| compound | case | functional | remark | result |
|---|---|---|---|---|
| glassy SiN1.333 | Eu_{Si} defect, averaged over sites | HSE06 | this method missed its lab check in oxides; a learned potential made the glass | vertical (Franck–Condon) 0 → -1 transition level above the VBM 1.90 eV; vertical charge transition level below the CBM, charge 0 to -1 2.34 eV; vertical (Franck–Condon) -1 → -2 transition level above the VBM 3.86 eV; vertical charge transition level below the CBM, charge -1 to -2 0.35 eV; vertical (Franck–Condon) -2 → -1 transition level above the VBM 2.33 eV; vertical charge transition level below the CBM, charge -2 to -1 1.89 eV |
| amorphous HfAl2O5 | Fe on Al's site, mean over sites | HSE06 | this method missed its lab check; a learned potential made the glass; often inside a band | vertical (Franck–Condon) 0 → +1 transition level above the VBM -0.24 eV; vertical charge transition level below the CBM, charge 0 to +1 5.96 eV |